Computed values

[r²SCAN+SOC] hexagonal La₆CoZn₂ [P6̄2m, No. 189], Cu_Zn, 1 in 6 (remark: doubtful: it includes the strain energy of another functional's geometry): substitution energy = 0.47 eV
[WC] monoclinic In₄Ga₃P₃As₄ [Cm, No. 8], neutral P_Ga (site 1 of 3), 42-atom cell (remark: doubtful): net spin moment of the cell = 0.186 μB, largest spin moment on one atom = 0.020 μB